First-principles data

Calculations on TiZrSi2 (space group Pmc21) with MACE-MPA-0 (machine-learned potential) yield a bulk modulus B of 150 GPa.